| compound | space group | system | functional | DOS near E_F (about ±0.4 eV) [states/eV per atom] |
|---|---|---|---|---|
| GeIrPd | P4/nmm | Pb substituting for Ge (Pb(Ge)), 1 in 8 | r2SCAN | 0.638 |